Calculations on an In atom (bonded to 6 O at 2.14 to 2.27 Å) in a-InGaZnO (In:Ga:Zn = 2:1:2) (melt-quench model no. 4, without defects) with HSE06 on r2SCAN geometries (remark: such values missed their lab check, which had only other elements; a learned potential made the glass) yield a ¹¹⁵In NQCC (C_Q) of 120 MHz.
With LAK on r2SCAN geometries, we obtain for an In atom (bonded to 5 O; 3.75 Å from the defect) at interstitial H (charge -1; as a hydroxyl; nearest metals Zn at 2.3 Å, Zn at 2.6 Å, Zn at 2.6 Å, Zn at 2.6 Å and Zn at 2.7 Å) in amorphous ternary oxide containing indium and zinc in a mole ratio of 1 to 2 (remark: such values missed their lab check, which had only other elements; a learned potential made the glass; it may ionize in a larger cell; metals trap two of the electrons, and in HSE06 such forms are almost never as stable as charge +1) a ¹¹⁵In NQCC (C_Q) of -213 MHz.
With HSE06 on r2SCAN geometries, we obtain for an In atom (bonded to 5 O; 3.81 Å from the defect) at interstitial H (charge -1; as H on metal; nearest metals In at 2.0 Å, In at 2.0 Å, Zn at 2.4 Å, Zn at 2.9 Å and In at 3.1 Å) in InGaZnO₄ (amorphous, low density, 5.53 g/cm³) (remark: such values missed their lab check, which had only other elements; a learned potential made the glass; usually not the lowest form at this charge) a ¹¹⁵In NQCC (C_Q) of 204 MHz.
Calculations on an In atom (bonded to 5 O and 1 H; to 5 O without the defect; 2.24 Å from the defect) at interstitial H (charge -1; as H on metal; nearest metals In at 1.9 Å, In at 2.2 Å, In at 2.5 Å, In at 3.4 Å and In at 3.6 Å) in a-InGaZnO (In:Ga:Zn = 10:1:1) with r²SCAN (remark: such values missed their lab check, which had only other elements; a learned potential made the glass; usually not the lowest form at this charge; includes a lasting rearrangement of the glass) yield a ¹¹⁵In NQCC (C_Q) of 174 MHz and an EFG asymmetry parameter η of 0.55.
With LAK on r2SCAN geometries, we obtain for an In atom (bonded to 5 O; 2.61 Å from the defect) at interstitial H (charge -1; as a hydroxyl; nearest metals Ga at 2.4 Å, In at 2.6 Å, Ga at 2.9 Å, Ga at 3.0 Å and Ga at 3.1 Å) in amorphous ternary oxide containing indium and gallium in a mole ratio of 1 to 1 (remark: such values missed their lab check, which had only other elements; a learned potential made the glass; metals trap two of the electrons, and in HSE06 such forms are almost never as stable as charge +1; includes a lasting rearrangement of the glass) a ¹¹⁵In NQCC (C_Q) of -204 MHz.
Calculations on an In atom (bonded to 5 O; 3.76 Å from the defect) at an O vacancy (charge +2; the missing O was bonded to 4 In; nearest metals In at 2.1 Å, In at 2.3 Å, In at 2.3 Å, In at 2.6 Å and Zn at 3.0 Å) in amorphous ternary oxide containing indium and zinc in a mole ratio of 1 to 1 with r²SCAN (remark: such values missed their lab check, which had only other elements; a learned potential made the glass) yield a ¹¹⁵In NQCC (C_Q) of -194 MHz and an EFG asymmetry parameter η of 0.76.
Calculations on an In atom (bonded to 5 O; 3.51 Å from the defect) at an O vacancy holding one H (charge +1; as H on metal; the missing O was bonded to 1 In and 3 Zn; nearest metals Zn at 2.0 Å, Zn at 2.1 Å, Zn at 2.4 Å, In at 2.5 Å and In at 3.0 Å) in a-InGaZnO (In:Ga:Zn = 3:1:1) with r²SCAN (remark: such values missed their lab check, which had only other elements; a learned potential made the glass; the sign means little, as η is near 1) yield a ¹¹⁵In NQCC (C_Q) of 150 MHz and an EFG asymmetry parameter η of 0.93.
With LAK on r2SCAN geometries, we obtain for an In atom (bonded to 5 O; 3.65 Å from the defect) at an O vacancy (charge 0; the missing O was bonded to 3 In and 1 Zn; nearest metals Zn at 1.6 Å, In at 2.0 Å, In at 2.2 Å, In at 2.4 Å and In at 3.6 Å) in a-InGaZnO (In:Ga:Zn = 5:1:3) (remark: such values missed their lab check, which had only other elements; a learned potential made the glass; it may ionize in a larger cell) a ¹¹⁵In NQCC (C_Q) of -348 MHz.
With LAK on r2SCAN geometries, we obtain for an In atom (bonded to 6 O; 2.75 Å from the defect) at an O vacancy holding two H (charge +2; as one H on metal and a hydroxyl; the missing O was bonded to 3 In; nearest metals In at 2.0 Å, In at 2.2 Å, In at 2.2 Å, Ga at 3.0 Å and Zn at 3.1 Å) in amorphous In-Ga-Zn oxide (In:Ga:Zn = 4:2:3) (remark: such values missed their lab check, which had only other elements; a learned potential made the glass; the sign means little, as η is near 1) a ¹¹⁵In NQCC (C_Q) of 199 MHz.
Calculations on an In atom (bonded to 5 O; 3.85 Å from the defect) at an O vacancy (charge 0; the missing O was bonded to 3 In; nearest metals In at 1.5 Å, In at 2.0 Å, In at 2.3 Å, In at 3.4 Å and In at 3.6 Å) in In₂O₃ in the amorphous phase with HSE06 on r2SCAN geometries (remark: such values missed their lab check, which had only other elements; a learned potential made the glass; it may ionize in a larger cell) yield a ¹¹⁵In NQCC (C_Q) of -283 MHz.
With LAK on r2SCAN geometries, we obtain for an In atom (bonded to 5 O; 3.76 Å from the defect) at interstitial H (charge -1; as a hydroxyl; nearest metals In at 2.3 Å, Zn at 2.4 Å, In at 2.5 Å, Zn at 2.5 Å and In at 2.7 Å) in a-InGaZnO (In:Ga:Zn = 4:1:1) (remark: such values missed their lab check, which had only other elements; a learned potential made the glass; it may ionize in a larger cell; metals trap two of the electrons, and in HSE06 such forms are almost never as stable as charge +1) a ¹¹⁵In NQCC (C_Q) of 151 MHz.
Calculations on an In atom (bonded to 6 O; 3.70 Å from the defect) at an O vacancy holding one H (charge +1; as H on metal; the missing O was bonded to 1 In and 2 Ga; nearest metals Ga at 2.1 Å, Ga at 2.5 Å, In at 3.1 Å, Ga at 3.2 Å and Ga at 3.6 Å) in amorphous ternary oxide containing indium and gallium in a mole ratio of 2 to 1 with LAK on r2SCAN geometries (remark: such values missed their lab check, which had only other elements; a learned potential made the glass) yield a ¹¹⁵In NQCC (C_Q) of -124 MHz.